Simulation summary

crystal; space group; functional; E_f [eV per atom]
SnSiO₄; Cmmm, no. 65; r2SCAN meta-GGA; -2.23